First-principles data

formula	space group	case	functional	remark	highest optical phonon frequency at Γ [cm⁻¹]
rock-salt VC	Fm-3m	under +2.25% shear between [110] and [001]	PET-OMat-S (machine-learned potential)	without LO-TO splitting	567
HgMgO2	R-3m	-	SG4	without LO-TO splitting	665